Calculated properties

(101) monoclinic TiSi2O6 surface (No. 15) / r2SCAN / E_vac − E_VBM 8.36 eV
tetragonal Li2BaAl2O2N2 (No. 83) / r2SCAN / calculated electronic band gap 1.44 eV
RbNaLiTlF6 (P21) / r2SCAN / crystal density 5.08 g/cc / signed distance to the hull of all other phases (positive above) 53 meV per atom / cohesive energy 3.71 eV/atom
(101) tetragonal Cd2SnGeN4 surface (No. 82) / r2SCAN (remark: may be polar) / surface formation energy 1.93 J m⁻²